According to DFT-r2SCAN, an isolated 1.76 nm thick (111) slab of elemental rhodium in #225 (slab of 8 atomic layers, ordered N adlayer (8 atoms/nm²) on the top surface) (remark: magnetic here, unlike the bulk, perhaps spuriously; the adsorbed layer is unstable against desorbing as molecules) has an adsorption height of N relative to the highest film atom of 1.07 Å and a shortest N–Rh adsorbate–substrate distance of 1.85 Å.

At the DFT-r2SCAN level, an isolated 0.77 nm thick (100) slab of iridium in #225 (slab of 4 atomic layers, ordered N adlayer (6.7 atoms/nm²) on the top surface) shows an adsorption height of N relative to the highest film atom of 0.81 Å and a shortest N–Ir adsorbate–substrate distance of 2.09 Å.